With r2SCAN+U with independent particles and HSE06's gap, at long wavelengths, we obtain for double perovskite Ba2MnWO6 in #225 (gap: HSE06, wavelength: 589, thickness: 500) a n(0) (IPA) of 2.13 and an independent-particle birefringence Δn in the long-wavelength limit of 0.000.
With r2SCAN with independent particles and HSE06's gap, at long wavelengths, we obtain for columbite-type MgNb2O6 (gap: HSE06, wavelength: 589, thickness: 500) a n(0) (IPA) of 2.13 and an independent-particle birefringence Δn in the long-wavelength limit of 0.102.
Calculations on TiV2O4 in Fd-3m (gap: own, wavelength: 589, thickness: 500) with r2SCAN+U with independent particles and r2SCAN+U's gap, at long wavelengths yield a n(0) (IPA) of 2.67 and an independent-particle birefringence Δn in the long-wavelength limit of 0.020.
Calculations on Tl3LaO6 in #11 (gap: HSE06, wavelength: 589, thickness: 500) with r2SCAN with independent particles and HSE06's gap, at long wavelengths yield a n(0) (IPA) of 2.46 and an independent-particle birefringence Δn in the long-wavelength limit of 0.094.
With r2SCAN with independent particles and HSE06's gap, at long wavelengths, we obtain for CsGaS2-mC16 (gap: HSE06, wavelength: 589, thickness: 500) a n(0) (IPA) of 1.96 and an independent-particle birefringence Δn in the long-wavelength limit of 0.110.
Calculations on Li2CaO2 in P-3m1 (gap: HSE06, wavelength: 589, thickness: 500) with r2SCAN with independent particles and HSE06's gap, at long wavelengths yield a n(0) (IPA) of 1.73 and an independent-particle birefringence Δn in the long-wavelength limit of 0.003.
Calculations on double perovskite Ca3TeO6 (gap: HSE06, wavelength: 589, thickness: 500) with r2SCAN with independent particles and HSE06's gap, at long wavelengths yield a n(0) (IPA) of 1.82 and an independent-particle birefringence Δn in the long-wavelength limit of 0.017.
With r2SCAN with independent particles and HSE06's gap, at long wavelengths, we obtain for Sc2TiO5 in #36 (gap: HSE06, wavelength: 589, thickness: 500) a n(0) (IPA) of 2.01 and an independent-particle birefringence Δn in the long-wavelength limit of 0.044.